## orthorhombic CuLa<sub>3</sub>O<sub>2</sub>S<sub>3</sub> in #62
r²SCAN results
E above hull: 0.0 meV atom⁻¹
cohesive energy E<sub>c</sub>: 6.05 eV per atom
mass density: 5.81 g/cc

## hexagonal Sn<sub>3</sub>PdNi<sub>2</sub>La<sub>3</sub> in #189
r²SCAN results
shear elastic modulus: 41.4 GPa
Young modulus: 107 GPa
Poisson's ratio (μ): 0.29
mass density: 8.06 g/cc
bulk modulus (K): 84.1 GPa
universal anisotropy index A^U: 0.39

## rhombohedral Cr<sub>8</sub>Mn<sub>3</sub>AgS<sub>16</sub> in #160
r²SCAN results
computed bandgap energy: 0.0 eV

## Mg2Pd8Al in C2/m
r²SCAN results
magnitude of the Al quadrupole coupling constant: 3.35 MHz
highest-frequency Al NQR line: 0.896 MHz

## monoclinic MoBaTeO<sub>5</sub>F<sub>2</sub> in #14
HSE06 results
computed bandgap energy: 3.9 eV

## monoclinic Bi<sub>4</sub>Pt<sub>3</sub> in #12
r2SCAN+rVV10 results
density of states at the Fermi level: 0.46 per eV per atom

## CoGa2 in I4/mmm
r²SCAN results
lightness (L*): 75
CIELAB a*: 0.00
yellowness (b*): 7
metric chroma C*<sub>ab</sub>: 7

## Cs2RbHg2F7 in I4/mmm
HSE06 results
computed direct band gap: 4.72 eV
computed band gap with SOC: 2.95 eV
computed spin-orbit-corrected direct band-gap energy: 4.59 eV